DFT results

formula; system; functional; remark; result
amorphous In-Ga oxide (In:Ga = 3:1); O atom (bonded to 3 In and 1 Ga at 2.02 to 2.30 Å), defect-free, quenched sample 3; HSE06 on r2SCAN geometries; "such values missed their lab check; a learned potential made the glass"; ¹⁷O C_Q 1.96 MHz
amorphous In-Ga oxide (In:Ga = 1:2); "O atom (bonded to 3 Ga; 2.44 Å from the defect) at an O vacancy holding two H (charge +2; as one H on metal and a hydroxyl; the missing O was bonded to 4 Ga; nearest metals Ga at 1.8 Å, Ga at 2.0 Å, Ga at 2.2 Å, Ga at 2.2 Å and Ga at 3.3 Å)"; r2SCAN; "such values missed their lab check; a learned potential made the glass"; "¹⁷O C_Q 5.41 MHz; asymmetry ηQ of the quadrupole coupling tensor 0.12"
a-In–Ga–Zn–O with cation ratio In:Ga:Zn = 5:1:3; "O atom (bonded to 3 In and 1 Zn; 2.56 Å from the defect) (the lower in coupling of 2 such) at interstitial H (charge -1; as H on metal; nearest metals In at 1.9 Å, In at 1.9 Å, In at 2.5 Å, In at 2.8 Å and Zn at 3.3 Å)"; HSE06 on r2SCAN geometries; "such values missed their lab check; a learned potential made the glass; usually not the lowest form at this charge"; ¹⁷O C_Q 1.26 MHz
a-InGaZnO4 (cooling rate 3 K/ps); "O atom (neighbours Ga at 1.96 Å (which has 5 O), Zn at 2.00 Å (4 O), In at 2.08 Å (4 O); 2.62 Å from the defect) at an O vacancy holding one H (charge +1; as H on metal; the missing O was bonded to 1 Ga and 2 Zn; nearest metals Ga at 1.5 Å, Zn at 2.0 Å, Zn at 2.6 Å, Ga at 2.9 Å and Ga at 2.9 Å)"; LAK on r2SCAN geometries; "such values missed their lab check; a learned potential made the glass; includes a lasting rearrangement of the glass; the sign means little, as η is near 1"; "¹⁷O C_Q 4.21 MHz; asymmetry ηQ of the quadrupole coupling tensor 0.94"